Task: estimate the transition-state theory on optB88-vdW//r2SCAN+rVV10 result for tetrakis(dimethylamido)hafnium adsorbed on a full inhibitor layer of benzotriazole (bound by benzotriazole → C6H4N3* + ½ H2; 4.7 per nm²), less one molecule per cell, on clean (111) facet of Cu (lateral cell area: 1.48 nm²) (remark: not checked against measurements; with estimated vibrations).
Answer: log10(k_des/s⁻¹) for molecular desorption at 150 °C 9.8, log10(k_des/s⁻¹) for molecular desorption at 250 °C 11.6 and log10(k_des/s⁻¹) for molecular desorption at 350 °C 12.8

Task: estimate the transition-state theory on rev-vdW-DF2//r2SCAN+rVV10 result for tricarbonyl(1,3-cyclohexadiene)ruthenium adsorbed on a full inhibitor layer of bis(dimethylamino)dimethylsilane (bound by SiMe2(NMe2)2 + H* → SiC4H12N* + C2H7N; 2.1 per nm²), less one molecule per cell, on amorphous SiO2 with 4.1 OH per nm² (1.45 nm² cell) (remark: not checked against measurements; one patch of a glass that a learned potential made; the reference layer relaxed to a lower form; the slab has a lower form; with estimated vibrations).
Answer: log10(k_des/s⁻¹) for molecular desorption at 150 °C 11.8

Q: What does transition-state theory on rev-vdW-DF2//r2SCAN+rVV10 give for H2 adsorbed on Si(100)-(2×1), with one H on each dimer atom, carrying the product of Mo(CO)6 → Mo(CO)5* + CO (1.18 nm² cell) (remark: not checked against measurements)?
A: The log10(k_des/s⁻¹) for molecular desorption at 150 °C is 12.3, the log10(k_des/s⁻¹) for molecular desorption at 250 °C is 12.2, the log10(k_des/s⁻¹) for molecular desorption at 350 °C is 12.2 and the log10(k_des/s⁻¹) for molecular desorption at 450 °C is 12.1.

Q: What does transition-state theory on r2SCAN+rVV10 give for trichloro(cyclopentadienyl)hafnium adsorbed on a full inhibitor layer of bis(dimethylamino)dimethylsilane (bound by SiMe2(NMe2)2 → SiC6H17N2* + ½ H2; 1.9 per nm²) on bare Ru(0001) (1.57 nm² cell) (remark: not checked against measurements; with estimated vibrations)?
A: The log10(k_des/s⁻¹) for molecular desorption at 150 °C is 12.0.

Q: What does transition-state theory on optB88-vdW//r2SCAN+rVV10 give for methoxo(methyl)bis(methylcyclopentadienyl)hafnium adsorbed on a full inhibitor layer of (dimethylamino)trimethylsilane (bound by SiMe3(NMe2) → SiC5H14N* + ½ H2; 2.0 per nm²) on clean (110) facet of W (lateral cell area: 1.48 nm²) (remark: not checked against measurements; with estimated vibrations)?
A: The log10(k_des/s⁻¹) for molecular desorption at 150 °C is 10.7 and the log10(k_des/s⁻¹) for molecular desorption at 250 °C is 12.3.

Q: What does transition-state theory on r2SCAN+rVV10 give for H2O adsorbed on a full inhibitor layer of bis(dimethylamino)dimethylsilane (bound by SiMe2(NMe2)2 + H* → SiC4H12N* + C2H7N; 2.0 per nm²) on β-Si3N4(0001) with 6.0 OH and 6.0 NH per nm² (1.50 nm² cell) (remark: this method missed its lab check on layers' densities and losses; the slab has a lower form)?
A: The log10(k_des/s⁻¹) for molecular desorption at 150 °C is 12.8.